According to rev-vdW-DF2, the reaction Ru(Me-amd)* → Ru(CH3NC(CH3)NCH2)* + H* on Ru(0001) (Me-amd: N,N'-dimethylacetamidinate) has a C-H bond length in the transition state (breaking bond) of 1.48 Å, an imaginary frequency of the transition state (magnitude, rigid slab) of 887 cm^-1, a net charge on the adsorbate at the saddle point (Bader partitioning) of -0.54 e and a zero-point energy contribution to the forward activation barrier of -0.19 eV.